MnFe6Si (Cmmm) / r2SCAN / Mn 3d PDOS per atom integrated over occupied states 5.5 / manganese 3d band centre (filled states only, Fermi level at zero) -3.82 eV / Fe 3d PDOS per atom integrated over occupied states 6.8 / iron 3d band centre (filled states only, Fermi level at zero) -2.71 eV / Si 3p PDOS per atom integrated over occupied states 3.3 / silicon 3p band centre (filled states only, Fermi level at zero) -4.84 eV